Simulation summary

Task: estimate the r2SCAN result for Sc3ZnN in Pm-3m.
Answer: lowest ω_opt(Γ) (< 0 if imaginary) 139.1 cm⁻¹

Task: estimate the PBEsol result for RbAu2PSe4 in I222.
Answer: lowest ω_opt(Γ) (< 0 if imaginary) 11.61 cm⁻¹

Q: What does PBEsol give for Na2CaSiSe4 in I-42m?
A: The lowest ω_opt(Γ) (< 0 if imaginary) is 67.74 cm⁻¹, the orientationally averaged electronic relative permittivity εr,∞ is 5.915, the n_avg (long-wavelength limit, mean over directions) is 2.432 and the signed birefringence (nε − nω) is 0.057.

Task: estimate the r2SCAN+rVV10 result for ScSb3Se3Te3 in Pm.
Answer: lowest ω_opt(Γ) (< 0 if imaginary) 43.52 cm⁻¹